Simulation summary

Q: What does DFT-PBEsol give for the band of the Si-H stretch of SiH bonded to Si (one mode per cell) at the reacting site after the step SiH2Cl* → SiH* + HCl(g) (at two bonded surface atoms (Si-SiH2Cl and Si-H)) on otherwise H-covered Si(110) (1.3 nm² cell) (remark: not checked against measurements; the product may have lower forms; rough, from few k-points)?
A: The IR band intensity per simulation cell (sum over both field directions parallel to the surface) is 240 km/mol.

Q: What does r²SCAN+rVV10 give for the band of the bend of OH bonded to Si (mixed with the rock of CH3 bonded to Si; Si-O stretch of OH bonded to Si; 2 modes per cell) on α-cristobalite SiO2(101) with 2.4 OSiMe3 and 2.4 OH per nm² (1.6 nm² cell) (remark: not checked against measurements; one of several forms of this termination; less sure, as it couples to atoms that were held)?
A: The per-cell infrared absorption intensity for light polarized normal to the surface is 29 km/mol.

Q: What does r²SCAN+rVV10 give for the band of the C-C stretch of CH bonded to two C and Hf (mixed with the skeletal bend at Hf bonded to five C and three N; the lower in wavenumber of 2 such; one mode per cell) at the reacting site after the step N-H* + HfCp(NMe2)3 → N-Hf(C5H5)(NMe2)2* + HNMe2 on β-Si<sub>3</sub>N<sub>4</sub>(0001) with NH<sub>2</sub> and NH coverages of 6.0 and 6.0 nm⁻² (1.5 nm² cell) (remark: not checked against measurements; the product may have lower forms)?
A: The per-cell infrared absorption intensity for light polarized normal to the surface is 0.5 km/mol.

Task: estimate the r²SCAN+rVV10 result for the band of the skeletal bend at N bonded to two C and Hf (mixed with the skeletal bend at Hf bonded to three N and O; rock of CH3 bonded to C; 2 modes per cell) at the reacting site after the step O-H* + Hf(NEtMe)4 → O-Hf(NEtMe)3* + HNEtMe on Ge(100)-(2×1) with coadsorbed OH and H (one pair per dimer, all OH along one edge of the dimer row) (1.3 nm² cell) (remark: not checked against measurements; this method's intensities are noisy on Si and Ge, and weak ones by twofold or more; the product may have lower forms).
Answer: per-cell infrared absorption intensity for light polarized normal to the surface 3.5 km/mol